## tetragonal TlLi₂NO₄ (space group I-42m)
r²SCAN+D3(BJ) results
V/N: 11 Å^3/atom

## trigonal CaLaPd₂As₂ (calcium lanthanum palladium arsenide) (space group P-3m1), +3.6% uniaxial strain along [11-20]
PET-OMat-S (machine-learned potential) results
remark: without LO-TO splitting
ω_max(Γ): 201 1/cm

## Y2C electride (space group R-3m), +4.5% shear strain between [11-20] and [1-100]
r²SCAN results
average nearest-neighbor distance: 2.456 angstrom
shortest C nearest-neighbour distance: 2.456 angstrom
d_max from C to its first coordination shell: 2.517 angstrom

## orthorhombic Pb₃CdTe₄ (lead cadmium telluride) (space group Pmmm)
GFN1-xTB (tight binding) results
remark: without LO-TO splitting
ω_max(Γ): 155 1/cm